r2SCAN meta-GGA gives the (001) surface of Zn2GeS4 (I-4) a specific surface energy of 0.61 J/m^2.

r2SCAN meta-GGA predicts that the (100) surface of CuCr4VS8 (F-43m) (remark: may be polar) has a specific surface energy of 0.67 J/m^2.

r2SCAN meta-GGA predicts that the (331) face of hieratite (potassium hexafluorosilicate) has a specific surface energy of 0.21 J/m^2.

GGA-PBEsol predicts that the (101) face of Be₂Nb₂O₇ (P-1) has a specific surface energy of 0.77 J/m^2.

r2SCAN meta-GGA gives the (011) face of Ti₆CrFe₅N₂ (Imma) a specific surface energy of 2.28 J/m^2.

r2SCAN+rVV10 predicts that the (11-20) surface of GaSnSb (P63mc) has a specific surface energy of 0.66 J/m^2.

r2SCAN meta-GGA predicts that the (10-11) surface of Mo2Re2H3 (P-3m1) has a specific surface energy of 2.72 J/m^2.

r2SCAN+rVV10 gives the (013) face of scandium(III) telluride (Sc₂Te₃) (Fddd) a specific surface energy of 0.51 J/m^2.